Relaxed structures from a DFT study of an O vacancy near the interface of amorphous HfO2 on amorphous Al2O3

They can include metastable forms and reference structures, such as a clean host or a free molecule. Learned potentials proposed many of the starting structures, and made any amorphous part.

A periodic cell (Al104Hf80O315), relaxed in HSE06:
499
Lattice="11 11 0 -11 11 0 0 0 23.3476" pbc="T T T"
Al -3.23 5.721 0.009
Al 1.533 12.728 0.047
Al 3.308 18.216 0.049
O 0.764 4.542 0.127
Al -3.156 16.696 0.071
Hf 0.041 6.569 0.225
O 0.788 15.529 0.204
Hf 0.056 17.568 0.271
Hf 1.179 20.552 0.328
Hf 1.182 9.564 0.392
Hf -6.301 13.282 0.388
O -1.297 3.053 0.496
O 3.758 5.477 0.491
O -8.603 11.218 0.498
O 2.402 11.23 0.538
Hf 4.772 13.335 0.489
O -3.899 7.248 0.649
O -1.31 14.059 0.6
O 3.769 16.52 0.563
O 7.162 7.217 0.703
Hf -2.827 12.823 0.821
Hf 8.207 12.817 0.775
Hf 4.528 9.987 0.937
Hf 8.054 8.941 1.029
Hf -6.485 10.023 1.008
O 1.729 7.63 1.144
Hf -2.936 8.937 1.105
O -0.981 19.22 1.136
O -0.953 8.226 1.173
O 1.728 18.653 1.189
O 4.43 7.838 1.286
O -6.584 7.863 1.365
O 8.607 10.966 1.442
O -2.421 10.965 1.495
O -3.529 4.983 1.61
O 1.007 1.98 1.658
O -3.494 15.933 1.651
Hf 5.384 5.799 1.792
O -4.689 9.823 1.835
O 6.321 9.831 1.767
O 1.086 13.01 1.763
Hf -5.626 5.862 1.879
O -5.944 14.743 1.931
O -0.827 5.64 2.016
O -6.606 12.129 1.968
O 4.419 12.179 2.036
O 5.093 14.789 1.983
O -0.817 16.647 2.017
Hf 0.082 3.796 2.141
Hf 0.08 14.81 2.216
O 0.795 20.948 2.31
O 0.862 9.896 2.385
O -7.646 9.942 2.636
O 3.425 9.93 2.587
O -3.935 12.751 2.623
O 7.066 12.753 2.572
Hf -8.659 11.758 2.734
Hf 2.392 11.735 2.803
Hf 2.92 7.983 3.031
O 1.635 4.415 3.066
O 8.432 9.042 3.137
O 1.633 15.485 3.109
Hf 2.881 18.996 3.092
Hf -0.374 19.426 3.129
Hf -0.323 8.335 3.157
O -2.553 9.023 3.182
Hf -2.549 5.262 3.335
O 3.906 6.262 3.267
Hf 7.398 10.889 3.346
O 3.907 17.285 3.347
Hf -3.602 10.888 3.391
Hf -2.572 16.265 3.398
O -1.441 3.485 3.529
O -4.389 6.463 3.523
O -4.422 17.444 3.501
Hf -5.69 13.644 3.646
O -1.443 14.499 3.591
O 1.207 7.192 3.691
Hf 5.325 13.63 3.677
O 1.13 18.29 3.731
O -7.491 12.823 4.121
O -1.559 6.96 4.197
O 3.518 12.828 4.176
O -1.574 17.991 4.169
O -3.887 3.956 4.34
O -9.724 11.885 4.436
O -3.922 14.936 4.357
O -2.008 11.549 4.49
O 8.98 11.569 4.457
O 1.302 11.844 4.486
Hf 2.622 5.169 4.597
O -6.483 15.236 4.593
O 4.553 15.222 4.638
Hf 7.47 7.932 4.712
O 6.361 9.743 4.696
Hf 2.669 16.124 4.655
Hf -3.512 7.927 4.756
O -4.617 9.739 4.752
O 3.276 8.536 4.9
O -7.744 8.533 4.959
O -0.213 9.14 4.994
Hf 8.412 13.506 5.048
O -0.256 20.191 4.982
O -4.529 12.534 5.144
O 6.477 12.547 5.135
Hf -2.599 13.487 5.067
Hf -0.209 11.092 5.501
Hf 10.783 11.129 5.475
O 1.929 3.525 5.573
O 1.932 14.492 5.599
Hf -5.266 16.547 5.614
Hf -5.25 5.555 5.658
O -3.22 17.006 5.688
O -3.226 6.037 5.762
O -5.207 7.582 5.899
O 5.8 7.576 5.88
Hf -6.331 9.278 6.035
Hf 4.667 9.262 6.019
O 1.371 17.044 6.049
Hf -0.417 18.182 6.039
O -0.919 5.088 6.142
O 1.347 6.058 6.053
Hf -0.457 7.181 6.103
O 4.196 11.242 6.104
O -6.809 11.259 6.095
Hf -8.351 12.634 6.075
Hf 2.651 12.611 6.133
O -0.902 16.087 6.118
O -0.703 2.084 6.173
O -2.399 8.601 6.245
O 8.566 8.598 6.21
O -0.699 13.058 6.189
O 3.833 5.871 6.456
O 3.845 16.862 6.48
O -9.57 11.027 6.81
O -2.875 3.165 6.908
O 1.428 11.004 6.855
O -2.862 14.172 6.915
Hf 0.662 4.127 7.017
O -6.632 13.813 6.984
O 4.364 13.788 7.013
Hf 0.662 15.124 7.028
Hf -5.332 12.237 7.184
Hf 5.675 12.216 7.188
O 0.931 8.197 7.338
O 0.953 19.207 7.295
O -1.081 10.617 7.426
O 9.92 10.62 7.398
O -4.698 4.988 7.526
Hf -2.55 5.098 7.49
O -3.248 11.819 7.499
O 7.75 11.808 7.482
O -4.691 16.014 7.498
Hf -2.539 16.114 7.459
Hf -3.06 9.833 7.593
Hf 7.948 9.821 7.573
Hf 2.57 6.942 7.663
O -5.1 10.121 7.695
O 5.908 10.102 7.684
Hf 2.579 17.953 7.664
O 1.623 2.421 7.824
O -7.275 8.691 7.848
O 3.715 8.684 7.833
O -1.373 17.926 7.818
O -1.398 6.917 7.872
O 1.614 13.414 7.854
Hf -1.561 1.79 8.073
Hf -1.549 12.789 8.088
Hf 0.671 20.938 8.341
O -0.915 3.797 8.418
O 1.526 5.321 8.408
Hf 0.659 9.926 8.385
O -0.9 14.796 8.416
O 1.521 16.335 8.409
Hf -6.096 15.039 8.593
Hf 4.909 15.009 8.629
O -7.098 11.799 8.687
O 3.884 11.771 8.697
O 6.023 13.325 8.926
O -4.981 13.366 8.913
O 4.13 5.888 9.3
O 4.148 16.878 9.304
O 0.009 0.802 9.356
O -2.599 9.235 9.383
O 8.417 9.205 9.357
Hf -6.697 9.934 9.422
Hf 4.286 9.902 9.431
O 0.02 11.8 9.389
O -2.616 5.465 9.537
O -2.576 16.473 9.509
Hf 2.225 12.647 9.638
Hf -8.773 12.657 9.609
O 3.219 3.503 9.678
O -8.857 10.339 9.728
O 3.209 14.496 9.679
O 2.139 10.313 9.765
Hf -1.526 18.308 9.836
Hf -1.571 7.316 9.872
O 2.249 7.292 9.933
O -0.001 8.663 9.937
O 2.277 18.298 9.928
O 0.03 19.672 9.895
O -2.121 2.162 9.975
O 5.789 8.434 10.013
O -5.195 8.461 10.023
O -2.101 13.171 9.996
Hf 2.211 5.213 10.293
Hf 2.222 16.213 10.288
O 5.855 10.905 10.441
O -5.129 10.952 10.435
O 0.809 3.766 10.543
Hf -1.412 4.034 10.511
Hf -1.383 15.045 10.516
O 0.829 14.771 10.576
O -5.361 14.994 10.767
O 5.622 14.952 10.775
Hf -6.458 7.14 10.854
Hf 4.545 7.115 10.876
Hf -5.421 12.904 10.854
Hf 5.597 12.857 10.867
O -0.483 6.019 11
Hf 7.272 9.559 11.043
O -0.436 17.027 11.001
Hf -3.741 9.606 11.076
O -7.353 8.96 11.228
Hf -0.8 0.817 11.275
O 3.642 8.925 11.272
Hf -0.788 11.842 11.314
O -7.294 12.494 11.254
O 3.715 12.491 11.272
Hf 1.538 19.884 11.335
Hf 1.521 8.86 11.361
O -2.621 7.865 11.504
O -2.593 18.808 11.458
O 1.283 1.421 11.574
O 1.297 12.433 11.612
O 8.257 11.245 11.731
O -2.736 11.268 11.779
O -2.77 4.394 12.025
Al -4.494 4.733 12.032
O 3.211 5.95 12.027
O -4.855 6.476 12.011
O 6.159 6.484 12.011
O -2.722 15.445 12.03
Al -4.447 15.746 12.022
O 3.239 16.934 12.004
O -0.84 2.669 12.089
O 0.011 10.113 12.127
O -0.817 13.708 12.106
O -0.008 21.091 12.097
Al 0.862 3.14 12.203
Al 0.889 14.161 12.249
Al -8.267 12.193 12.73
O 6.472 13.029 12.683
O -4.538 13.083 12.675
Al -0.27 6.234 12.757
O 1.092 7.418 12.81
Al 2.755 12.186 12.761
Al -0.224 17.249 12.761
O 1.139 18.431 12.807
Al -3.519 7.308 12.967
O -4.172 9.081 13
O 6.952 9.053 12.973
Al -3.467 18.287 12.958
O 0.6 4.723 13.074
O 0.664 15.757 13.121
O -8.874 10.449 13.221
O 2.219 2.886 13.348
O 2.131 10.478 13.312
Al -2.879 12.345 13.313
Al 8.119 12.287 13.295
O 2.223 13.868 13.417
O -1.948 6.282 13.537
Al 2.723 6.612 13.647
O -1.886 17.3 13.58
Al 2.751 17.604 13.605
O -6.755 11.644 13.652
O 4.263 11.624 13.663
O 9.815 11.699 13.658
O -1.158 11.763 13.671
O -4.451 4.533 13.822
O -4.401 15.595 13.815
Al -2.657 4.498 13.93
Al 0.334 10.68 13.897
Al 0.328 21.643 13.868
O -7.452 8.19 13.99
Al -2.613 15.548 13.98
O 3.432 8.168 14.164
Al 5.649 12.508 14.187
Al -5.386 12.571 14.179
O -2.392 2.766 14.269
Al -7.43 10.021 14.272
Al 3.618 9.996 14.324
O -2.368 13.82 14.274
O 4.337 5.889 14.508
O 7.04 11.432 14.516
O -3.99 11.495 14.512
O 4.393 16.854 14.495
Al 1.458 4.047 14.638
Al -4.199 9.735 14.647
Al 6.873 9.661 14.628
O 6.821 7.235 14.704
O -4.265 7.285 14.724
Al 1.514 15.103 14.706
O 0.84 1.186 14.872
Al -0.81 2.073 14.89
Al -0.801 13.128 14.937
O 1.818 5.822 15.012
Al -6.107 7.524 15.008
O 0.817 12.189 14.993
Al 4.954 7.54 15.062
O 5.224 9.404 15.126
Al -5.602 15.634 15.071
Al 5.383 15.573 15.12
O 1.99 16.845 15.052
O -0.255 9.662 15.212
O -0.195 20.608 15.206
O -0.23 3.781 15.321
O -5.84 9.51 15.296
O -5.821 13.85 15.348
O 5.234 13.741 15.416
O -0.168 14.811 15.383
O -2.833 9.194 15.623
O 8.212 9.126 15.663
O -2.651 5.163 15.762
O -7.953 10.827 15.776
O 3.122 10.879 15.82
Al -2.859 7.331 15.889
O -2.568 16.167 15.87
Al -2.758 18.241 15.877
O 2.334 3.203 15.968
Al -8.845 12.357 16.033
O 2.422 14.2 16.011
Al 2.174 12.388 16.066
O -1.106 7.094 16.174
O -0.992 18.056 16.238
O 9.64 12.173 16.313
O -1.481 12.252 16.311
Al -0.906 5.113 16.389
Al 9.291 10.382 16.376
Al -1.764 10.46 16.35
Al -0.066 8.494 16.497
Al -0.723 16.179 16.512
Al 0.066 19.451 16.512
Al 1.885 6.24 16.718
O -6.719 7.343 16.676
O 4.778 7.171 16.793
Al 2.396 17.316 16.774
O 5.832 15.812 16.88
Al -6.671 10.382 17.004
O 1.527 7.942 17.125
O 1.65 18.958 17.15
Al -5.616 13.522 17.157
Al 5.526 13.45 17.199
Al -3.386 4.605 17.318
Al 4.049 10.589 17.284
O -5.791 11.844 17.329
O -3.874 13.975 17.297
Al -3.659 15.821 17.296
O 0.857 16.53 17.295
O 0.476 5.519 17.363
O 7.255 13.81 17.372
O -3.699 7.172 17.471
Al -2.676 12.699 17.502
O -3.58 18.021 17.495
O 2.998 5.303 17.646
O -0.728 9.75 17.633
O -3.097 11 17.569
O 7.959 10.982 17.594
O 5.355 11.77 17.573
Al 8.538 12.639 17.562
O -0.636 20.712 17.638
Al 4.722 5.563 17.721
O -8.554 12.589 17.735
Al 2.51 3.434 17.763
Al -5.422 7.669 17.819
O 2.631 12.532 17.774
Al 2.662 14.415 17.774
O -1.55 4.276 17.884
O 3.268 16.204 17.89
O -5.491 9.391 18.015
O 5.211 9.46 17.969
Al 5.858 7.865 18.077
O -1.133 15.443 18.107
O -8.033 10.121 18.21
O 2.646 10.15 18.301
O -6.668 14.41 18.334
Al 6.554 10.518 18.528
O 4.433 14.184 18.465
Al 4.953 16.002 18.499
Al 1.967 8.636 18.721
Al -4.128 10.247 18.734
Al 2.127 19.705 18.681
O 1.132 3.621 18.93
Al 0.376 15.994 18.943
O 1.363 14.546 18.954
O -3.269 16.071 19.039
O -1.864 2.003 19.146
O -3.46 5.095 19.051
Al 0.051 5.09 19.063
O 5.306 6.534 19.141
O -2.026 13.07 19.061
O -5.661 6.625 19.186
Al -0.373 10.457 19.233
Al -8.308 11.565 19.249
Al -0.288 21.411 19.237
Al -3.053 6.929 19.252
O 7.142 8.842 19.271
Al -2.992 17.851 19.29
O -1.31 6.763 19.442
Al 2.525 11.587 19.39
O -3.349 8.838 19.495
Al -2.236 3.795 19.564
O -10.138 11.686 19.586
O 0.72 11.786 19.576
Al -2.066 14.823 19.568
O -1.379 18.197 19.642
O 0.535 9.008 19.691
O 0.722 20.046 19.694
O 1.102 6.311 19.899
O 3.015 7.973 19.929
O 3.047 18.933 19.944
O 1.058 17.277 19.99
O 6.646 11.447 20.104
O -4.32 11.454 20.084
Al 1.063 2.374 20.182
O -8.178 13.097 20.201
O 9.388 10.693 20.341
Al 0.895 13.472 20.316
Al -6.905 14.329 20.294
O 5.298 15.483 20.311
Al -0.093 7.529 20.428
O -1.64 10.821 20.368
O 2.664 13.031 20.428
Al 3.912 14.245 20.447
O -0.799 4.235 20.53
O 3.749 10.694 20.526
Al 8.232 12.243 20.508
Al -2.778 12.331 20.543
O -5.5 15.397 20.453
Al 0.008 18.641 20.493
O -7.265 10.687 20.56
O -0.522 14.95 20.577
Al 2.68 6.351 20.748
O 7.77 14.007 20.807
Al 2.659 17.351 20.808
O -3.793 18.023 20.935
Al -5.303 6.121 21.021
Al 5.704 6.062 20.984
O -3.743 6.972 20.999
O -3.025 14.113 20.966
O 3.007 4.595 21.055
Al 7.149 8.774 21.067
Al -7.051 8.933 21.144
Al 3.941 8.925 21.14
Al -3.786 8.707 21.199
Al -5.742 11.354 21.242
O 2.937 15.581 21.162
Al 5.241 11.354 21.277
O -5.91 13.236 21.421
O 5.038 13.288 21.445
O -5.36 9.386 21.463
O 5.605 9.426 21.58
Al 6.369 14.513 21.636
O -6.701 6.998 21.732
O 4.31 7.013 21.68
Al -4.549 14.537 21.693
O 0.518 2.468 21.884
O -0.082 7.963 22.121
Al -1.547 10.597 22.107
Al 9.517 10.582 22.091
O 0.528 13.36 22.088
O 0.096 19.134 22.203
Al -0.624 3.888 22.349
O -2.571 12 22.323
O 8.491 11.999 22.27
O -4.617 5.111 22.424
O 1.935 6.382 22.393
O -2.688 9.293 22.442
O 8.306 9.294 22.352
Al -0.594 14.815 22.444
O -4.563 16.162 22.526
O 1.933 17.395 22.461
O -1.581 5.504 22.74
O -1.516 16.496 22.71
Al 2.524 4.601 22.841
O -7.874 9.003 22.798
O 3.093 9.008 22.77
O 0.044 21.951 22.835
O -0.031 10.763 22.858
Al 2.53 15.644 22.949
O -5.817 11.376 23.026
O 5.167 11.444 23.049
O 2.842 2.847 23.197
Al 1.376 1.629 23.266
Al 3.301 7.183 23.337
O -4.367 13.734 23.327
O 6.673 13.744 23.28
O 2.926 13.909 23.295
